Simulation summary

formula; space group; system; method; result
YGa24Al7N32; P1; -; r²SCANh; ΔE_f -0.90 eV atom⁻¹
WMo2NiB3 (131) surface; Cmcm; treated as non-magnetic; DFT-r2SCAN; γ_surf 3.27 J m⁻²
Sc2CuGa3 (100) surface; Pmm2; -; DFT-r2SCAN; γ_surf 1.42 J m⁻²
Cs4LaSc3P8S28; C2; -; HSEsol; cell volume per atom 26.8 Å^3/atom